4H-silicon carbide (space group P6_3mc, #186), magnesium-scandium pair (MgSi–ScSi), 4H polytype, charge +1, spin 2, on the hexagonal site of Si and the quasi-cubic site of Si, about Cs symmetry, nucleus: C with 3 Si at 1.85 to 1.87 Å and 1 Mg at 2.12 Å, 5.84 Å from the atom with the most spin, mean of 2 alike by DD-PBE0 on HSE06 geometries (remark: the ground state is unsure) => isotropic HFCC for ¹³C 8.35 MHz, dipolar ¹³C hyperfine coupling constant T (A∥ = a_iso + 2T) 10.7 MHz, local spin population from Voronoi analysis 0.459 electrons
C (carbon) (space group Fd-3m, #227), aluminum-oxygen pair (AlC–OC), charge 0, spin 1/2, about Cs symmetry, nucleus: C with 4 C at 1.53 to 1.55 Å, 2.34 Å from the atom with the most spin by PBEsol on HSE06 geometries => isotropic HFCC for ¹³C 26.3 MHz, dipolar ¹³C hyperfine coupling constant T (A∥ = a_iso + 2T) 3.40 MHz, local spin population from Voronoi analysis 0.029 electrons